amorphous In-Ga-Zn-O (In:Ga:Zn = 1:1:2), In atom (neighbours O at 2.09, 2.13, 2.22, 2.22, 2.26 and 2.26 Å; nearest metal Zn at 3.13 Å), defect-free, melt-quenched sample 2 by LAK ΔSCF on r2SCAN geometries (remark: not checked against measurements; a learned potential made the glass) → In 3d XPS binding energy shift vs. the mean over In atoms in the defect-free film -0.28 eV
amorphous In-Ga-Zn-O (In:Ga:Zn = 5:1:3), In atom (neighbours O at 2.09, 2.10, 2.18, 2.27, 2.33 and 2.40 Å; nearest metal Zn at 3.08 Å), defect-free, melt-quenched sample 4 by r2SCAN ΔSCF (remark: not checked against measurements; a learned potential made the glass) → In 3d XPS binding energy shift vs. the mean over In atoms in the defect-free film -0.22 eV